{"formula": "reaction 3/2 RhSi(s) + SiH2Cl2(g) → 1/2 Rh3Si4(s) + 1/2 SiCl4(g) + H2(g)", "xc": "rev-vdW-DF2", "remark": "not checked against measurements", "electronic reaction energy ΔEr [eV]": -0.12, "reaction free energy ΔG(T = 200 °C, pi = 1 bar for each gas) [eV]": -0.30, "reaction free energy ΔG(T = 300 °C, pi = 1 bar for each gas) [eV]": -0.33, "reaction free energy ΔG(T = 400 °C, pi = 1 bar for each gas) [eV]": -0.36}
{"formula": "reaction Ta(CH3)3Cl2(g) + 3/2 Si2H6(g) → TaSi2(s) + SiCl2(g) + 3 H2(g) + 3 CH4(g)", "xc": "optB88-vdW//rev-vdW-DF2", "remark": "this method missed its lab check, putting depositions too far uphill", "electronic reaction energy ΔEr [eV]": -2.44, "reaction free energy ΔG(T = 200 °C, pi = 1 bar for each gas) [eV]": -4.58, "reaction free energy ΔG(T = 300 °C, pi = 1 bar for each gas) [eV]": -5.03, "reaction free energy ΔG(T = 400 °C, pi = 1 bar for each gas) [eV]": -5.48}
{"formula": "reaction Mo(PhEt)2(g) + 22/3 (CH3)2NNH2(g) → Mo(s) + 22/3 CH3NCH2(g) + 22/3 HCN(g) + 26/3 CH4(g)", "case": "PhEt: ethylbenzene", "xc": "RPBE//rev-vdW-DF2", "remark": "this method missed its lab check, putting depositions too far uphill", "electronic reaction energy ΔEr [eV]": 0.31, "reaction free energy ΔG(T = 200 °C, pi = 1 bar for each gas) [eV]": -13.05, "reaction free energy ΔG(T = 300 °C, pi = 1 bar for each gas) [eV]": -15.46, "reaction free energy ΔG(T = 400 °C, pi = 1 bar for each gas) [eV]": -17.87}
{"formula": "reaction Ti(CH3)2Cp2(g) + 3 Al(C2H5)3(g) → Al3Ti(s) + 12/5 CpH(g) + 9 C2H4(g) + 53/10 H2(g)", "xc": "RPBE//rev-vdW-DF2", "remark": "this method missed its lab check, putting depositions too far uphill", "electronic reaction energy ΔEr [eV]": 7.66, "reaction free energy ΔG(T = 200 °C, pi = 1 bar for each gas) [eV]": -1.63, "reaction free energy ΔG(T = 300 °C, pi = 1 bar for each gas) [eV]": -3.26, "reaction free energy ΔG(T = 400 °C, pi = 1 bar for each gas) [eV]": -4.87}